compound & symmetry & system & theory & remark & vacuum work function [eV] \\
\hline
YPd$_2$Sn (110) & Fm-3m, #225 & 9.5 Å film & hybrid DFT (HSE06) & - & 3.4 \\
AgAuSn (110) & F-43m, #216 & 11.3 Å film & r²SCAN+SOC & - & 4.5 \\
Sc$_2$Rh$_3$Ga (10-10) & P-3m1, #164 & 3.8 Å film & r²SCAN+SOC & - & 3.9 \\
V$_3$C (100) & Pmmn, #59 & 8.3 Å film & DFT (r2SCAN) & - & 4.4 \\
TiTa$_2$W$_8$ & - & (001)-cut slab, about 14 Å thick (on the ordered crystal's own axes), with Mo for the outermost W & DFT (r2SCAN) & - & 3.8 \\
Ti$_2$CuAl (001) & P2$_1$/m, #11 & 22.5 Å film & DFT (r2SCAN) & - & 4.1 \\
PdAl3 & Pnma & (100) surface, 13.4 Å film & BEEF-vdW & - & 4.3 \\
Mg$_3$RhAg$_2$ (110) & P4/mmm, #123 & 11.2 Å film & MS1 & - & 4.0 \\
Mg5Pd4Ni & P4/mmm & (110) surface, 8.5 Å film & DFT (PBEsol) & - & 4.0 \\
FeCuO & P4/nmm & sheet, 2 layers & optB86b-vdW & not the ground state & 4.8 \\
YRuSn2 & - & (001) film, about 11 Å thick (on the ordered crystal's own axes) & WC & - & 3.9 \\
ScHf$_5$C$_6$ (010) & C2/m, #12 & 9.8 Å film & optB88-vdW & - & 3.6 \\